{"compound": "SiC", "space_group": "#216", "system": "intrinsic stacking fault on (111), under 2% tensile biaxial strain in the plane", "method": "PBEsol on r2SCAN geometries", "remark": "not checked against measurements", "fault energy per unit area [mJ/m²]": 20.3}
{"compound": "ZnTe", "space_group": "#216", "system": "intrinsic stacking fault on (111), under 2% compressive biaxial strain in the plane", "method": "PBEsol on r2SCAN geometries", "remark": "not checked against measurements", "fault energy per unit area [mJ/m²]": 14.5}
{"compound": "CdS", "space_group": "P63mc", "system": "inclusion of four cubically stacked layers on (0001), both faces together", "method": "HSE06 on r2SCAN geometries", "remark": "not checked against measurements", "fault energy per unit area [mJ/m²]": 24.0}
{"compound": "InP", "space_group": "P63mc", "system": "inversion domain boundary of the type IDB* on (11-20)", "method": "PBEsol on r2SCAN geometries", "remark": "not checked against measurements", "fault energy per unit area [mJ/m²]": 200}